Simulation summary

compound, symmetry, functional, remark, alloy formation enthalpy from the P6/mmm parent compounds LaAg3Al2 and LaPt3Al2 [meV per atom]
LaAgPt2Al2, Cccm, DFT-PBEsol, doubtful: the cell and its end members may not have kept one structure, 26.30
La2AgPt5Al4, Cmmm, rSCAN, doubtful: it includes the strain energy of another functional's geometry, 10.35